First-principles data

At the r2SCAN level, the (100) surface of Ti2Sr2As2OF2 (space group I4/mmm, #139) (6.0 Å thick film) shows a work function of 3.05 eV.